{"formula": "surface reaction SiH2Cl2* → SiH2Cl* + Cl* over CoSi(100) (Co/Si termination) at an acac coverage of 2.6 per nm²", "case": "1.56 nm² cell, acac: acetylacetonate", "xc": "harmonic transition-state theory on optB88-vdW//rev-vdW-DF2", "remark": "the same calculation in rev-vdW-DF2 missed its lab check on clean surfaces' barriers; the barrier may be too low, as DFT didn't follow the whole path", "common logarithm of the rate constant of the back reaction in s⁻¹ per site, at 300 °C and unit coverages": 0.3, "log10 of the probability of reaction per impinging gas molecule at 300 °C, provided the layer does not block it": -8.6}
{"formula": "elementary step CH2C(CH)NH2* → CH2C(CH)NH* + H* on the Al/Cu-terminated θ-CuAl2(101) surface", "xc": "harmonic transition-state theory on r²SCAN+rVV10//rev-vdW-DF2", "remark": "the same calculation in rev-vdW-DF2 missed its lab check on barriers; a pose that displaces a surface atom is lower", "common logarithm of the rate constant of the back reaction in s⁻¹ per site, at 300 °C and unit coverages": 1.2}
{"formula": "reaction SiCl* + H* → HCl* + Si* on Ni-terminated δ-Ni2Si(100) (axes b < a < c) precovered with 15.3 Si per nm²", "case": "lateral cell area: 1.05 nm²", "xc": "harmonic transition-state theory on rev-vdW-DF2", "remark": "this method missed its lab check on clean surfaces' barriers; the barrier may be too high, as the path starts above the reactants' lowest state", "common logarithm of the rate constant of the back reaction in s⁻¹ per site, at 300 °C and unit coverages": 8.6}
{"formula": "the reaction Ni(CH3NC(CH3)NCH2)* → Ni* + CH3NC(CH3)NCH2* on Al-terminated Ni2Al3(10-11)", "xc": "harmonic transition-state theory on r²SCAN+rVV10//rev-vdW-DF2", "remark": "the same calculation in rev-vdW-DF2 missed its lab check on barriers; the saddle has no imaginary mode on a rigid slab; a lower minimum than the products' lies just after the saddle", "common logarithm of the rate constant of the back reaction in s⁻¹ per site, at 300 °C and unit coverages": 4.7}
{"formula": "SiH2Cl2* → SiH2Cl* + Cl* over Si-terminated CoSi2(111) in the presence of 1.3 iPr-amd per nm²", "case": "1.49 nm² cell, iPr-amd: N,N'-diisopropylacetamidinate", "xc": "harmonic transition-state theory on RPBE//rev-vdW-DF2", "common logarithm of the rate constant of the back reaction in s⁻¹ per site, at 300 °C and unit coverages": -2.2, "log10 of the probability of reaction per impinging gas molecule at 300 °C, provided the layer does not block it": -23.2}
{"formula": "the reaction H2* → 2 H* on Rh(111) precovered with 4.0 CHC per nm²", "case": "1.01 nm² cell", "xc": "harmonic transition-state theory on RPBE//rev-vdW-DF2", "remark": "the surface itself rearranges", "common logarithm of the rate constant of the back reaction in s⁻¹ per site, at 300 °C and unit coverages": 5.9, "log10 of the probability of reaction per impinging gas molecule at 300 °C, provided the layer does not block it": -1.7}
{"formula": "the reaction Ni(dmap)2* + O* → Ni(CH3N(CH3)CH2C(CH3)O)(dmap)* + OH* on Ni(111)", "case": "dmap: 1-dimethylamino-2-propoxide", "xc": "harmonic transition-state theory on RPBE//rev-vdW-DF2", "common logarithm of the rate constant of the back reaction in s⁻¹ per site, at 300 °C and unit coverages": 5.5}
{"formula": "*MoHF5 → *MoF5 + *H over Mo(110)", "xc": "harmonic transition-state theory on rev-vdW-DF2", "remark": "this method missed its lab check on barriers; the saddle is mainly another motion than the bond's breaking", "common logarithm of the rate constant of the back reaction in s⁻¹ per site, at 300 °C and unit coverages": 0.6}
{"formula": "the reaction Ta((CH3)3CN)(N(CH3)2)2(NH3)* → Ta((CH3)3CN)(N(CH3)2)2(NH2)* + H* on N-terminated ε-TaN(10-11)", "xc": "harmonic transition-state theory on r²SCAN+rVV10//rev-vdW-DF2", "remark": "the same calculation in rev-vdW-DF2 missed its lab check on barriers", "common logarithm of the rate constant of the back reaction in s⁻¹ per site, at 300 °C and unit coverages": -7.4}
{"formula": "the reaction cyclo[CH(SiI)CHCHCHCH]* → (Cp)* + SiI* on Si-terminated Mo5Si3(110)", "xc": "harmonic transition-state theory on rev-vdW-DF2", "remark": "this method missed its lab check on barriers; the barrier may be far too high, as the path may not begin at the reactant's lowest pose", "common logarithm of the rate constant of the back reaction in s⁻¹ per site, at 300 °C and unit coverages": 9.6}
{"formula": "CH2CN(ads) → CH2(ads) + CN(ads) on mixed-terminated (Ni/Si) NiSi(111)", "xc": "harmonic transition-state theory on optB88-vdW//rev-vdW-DF2", "remark": "the same calculation in rev-vdW-DF2 missed its lab check on barriers", "common logarithm of the rate constant of the back reaction in s⁻¹ per site, at 300 °C and unit coverages": -1.3}
{"formula": "reaction SiF* → F* + Si* on Si-terminated tetragonal WSi2(112) precovered with 12.1 O per nm²", "case": "lateral cell area: 1.24 nm²", "xc": "harmonic transition-state theory on rev-vdW-DF2", "remark": "this method missed its lab check on clean surfaces' barriers; the surface itself rearranges; the layer rearranges into a higher form than its reference, and a lower one may exist; may include a further rebuilding of the surface", "common logarithm of the rate constant of the back reaction in s⁻¹ per site, at 300 °C and unit coverages": 2.8}
{"formula": "H2O* → OH* + H* on Ru(10-15) precovered with 5.9 C2H5/nm²", "case": "lateral cell area: 1.35 nm²", "xc": "harmonic transition-state theory on optB88-vdW//rev-vdW-DF2", "remark": "the same calculation in rev-vdW-DF2 missed its lab check on clean surfaces' barriers; the layer rearranges into a lower form than its reference; the layer has a lower arrangement that the search missed; the search may have missed a lower arrangement of the layer", "common logarithm of the rate constant of the back reaction in s⁻¹ per site, at 300 °C and unit coverages": 2.4}
{"formula": "Si2H6* → SiH3SiH2* + H* on Br-precovered, Si-terminated NbSi2(10-12) (6.5 Br/nm²)", "case": "lateral cell area: 1.53 nm²", "xc": "harmonic transition-state theory on r²SCAN+rVV10//rev-vdW-DF2", "remark": "the same calculation in rev-vdW-DF2 missed its lab check on clean surfaces' barriers; the surface itself rearranges; the layer rearranges into a higher form than its reference, and a lower one may exist; an adsorbed state may be short-lived; the saddle has no imaginary mode on a rigid slab; DFT didn't follow the whole path", "common logarithm of the rate constant of the back reaction in s⁻¹ per site, at 300 °C and unit coverages": 2.7}
{"formula": "reaction Hf(cyclo[C(CH2)CHCHCHCH])(MeCp)* → Hf(MeCp)* + cyclo[C(CH2)CHCHCHCH]* on Si-terminated HfSi(210) (axes b < c < a)", "xc": "harmonic transition-state theory on RPBE//rev-vdW-DF2", "common logarithm of the rate constant of the back reaction in s⁻¹ per site, at 300 °C and unit coverages": 7.9}
{"formula": "the reaction SiH2Cl2* → SiHCl2* + H* on Si-terminated TaSi2(10-12) precovered with 6.5 I per nm²", "case": "1.53 nm² cell", "xc": "harmonic transition-state theory on rev-vdW-DF2", "remark": "this method missed its lab check on clean surfaces' barriers; the surface itself rearranges; the layer rearranges into a higher form than its reference, and a lower one may exist; an adsorbed state may be short-lived; the barrier may be too high, as the path starts above the reactants' lowest state; the search may have missed a lower arrangement of the layer", "common logarithm of the rate constant of the back reaction in s⁻¹ per site, at 300 °C and unit coverages": -3.4}
{"formula": "the reaction SiHCl3* → SiHCl2* + Cl* on Si-terminated tetragonal MoSi2(112) precovered with 14.5 F per nm²", "case": "1.24 nm² cell", "xc": "harmonic transition-state theory on rev-vdW-DF2", "remark": "this method missed its lab check on clean surfaces' barriers; the surface itself rearranges; the layer rearranges into a higher form than its reference, and a lower one may exist; an adsorbed state may be short-lived; the layer has a lower arrangement that the search missed; may include a further rebuilding of the surface", "common logarithm of the rate constant of the back reaction in s⁻¹ per site, at 300 °C and unit coverages": -8.7}
{"formula": "reaction Al(CH3)(Cp)* → Al(CH3)* + (Cp)* on Al-terminated D023-ZrAl3(110)", "xc": "harmonic transition-state theory on RPBE//rev-vdW-DF2", "remark": "no saddle, as the path falls straight to the products", "common logarithm of the rate constant of the back reaction in s⁻¹ per site, at 300 °C and unit coverages": 8.7}
{"formula": "the reaction ScCp2Cl* + Si* → ScCp2* + SiCl* on Sc/Si-terminated ScSi(010) (axes c < a < b)", "xc": "harmonic transition-state theory on rev-vdW-DF2", "remark": "this method missed its lab check on barriers; a bond is so stretched that an adsorbate may be little more than its pieces; no saddle, and the path may rise further", "common logarithm of the rate constant of the back reaction in s⁻¹ per site, at 300 °C and unit coverages": -0.2}
{"formula": "adsorbed SiI3CH3 splitting into adsorbed CH3 and SiI3 on the C54-TiSi2(131) slab (Si/Ti-terminated, axes a < b < c)", "xc": "harmonic transition-state theory on optB88-vdW//rev-vdW-DF2", "remark": "the same calculation in rev-vdW-DF2 missed its lab check on barriers; it probably has a faster way to split; only an estimate, as no saddle converged", "common logarithm of the rate constant of the back reaction in s⁻¹ per site, at 300 °C and unit coverages": 6.5, "log10 of the reaction probability per gas-surface collision at 300 °C": 0.0}
{"formula": "reaction Ti(CH3)Cp2* → Ti(CH3)(Cp)* + (Cp)* on Si/Ti-terminated Ti5Si3(0001)", "xc": "harmonic transition-state theory on r²SCAN+rVV10//rev-vdW-DF2", "remark": "the same calculation in rev-vdW-DF2 missed its lab check on barriers; run without spin, with rev-vdW-DF2's change with spin added; the program warned about an electronic state; an earlier saddle may be higher", "common logarithm of the rate constant of the back reaction in s⁻¹ per site, at 300 °C and unit coverages": 4.2}
{"formula": "dissociation of adsorbed MoF into adsorbed Mo and F on Si-terminated Mo3Si(110) precovered with 14.8 Si per nm²", "case": "lateral cell area: 1.35 nm²", "xc": "harmonic transition-state theory on RPBE//rev-vdW-DF2", "remark": "the surface itself rearranges; the layer rearranges into a higher form than its reference, and a lower one may exist; an adsorbed state may be short-lived; the layer has a lower arrangement that the search missed; the barrier may be too high, as the path starts above the reactants' lowest state; the saddle has no imaginary mode on a rigid slab; a lower path, on which other bonds change too, may exist", "common logarithm of the rate constant of the back reaction in s⁻¹ per site, at 300 °C and unit coverages": 5.3}
{"formula": "reaction Ir(EtCp)(chd)* + O* → Ir(cyclo[CH2CHCHCHCHCH])(EtCp)* + OH* on Ir(100)", "case": "chd: 1,3-cyclohexadiene", "xc": "harmonic transition-state theory on r²SCAN+rVV10//rev-vdW-DF2", "remark": "the same calculation in rev-vdW-DF2 missed its lab check on barriers; an adsorbate's ring lies on the surface, and has nearly left its metal; a lower path, on which other bonds change too, may exist", "common logarithm of the rate constant of the back reaction in s⁻¹ per site, at 300 °C and unit coverages": -35.8}
{"formula": "the reaction AlH(CH3)2* → AlH(CH3)* + CH3* on Al/Ni-terminated NiAl(110) precovered with 2.4 (Cp) per nm²", "case": "1.64 nm² cell", "xc": "harmonic transition-state theory on RPBE//rev-vdW-DF2", "remark": "the search may have missed a lower arrangement of the layer", "common logarithm of the rate constant of the back reaction in s⁻¹ per site, at 300 °C and unit coverages": 10.1}
{"formula": "Co(CH2CHCH2)(CO)2(ads) → Co(CO)2(ads) + CH2CHCH2(ads) on mixed-terminated (Al/Co) CoAl(110)", "xc": "harmonic transition-state theory on optB88-vdW//rev-vdW-DF2", "remark": "the same calculation in rev-vdW-DF2 missed its lab check on barriers; a ligand is bound by another atom than usual; no saddle was found on the path", "common logarithm of the rate constant of the back reaction in s⁻¹ per site, at 300 °C and unit coverages": 5.2}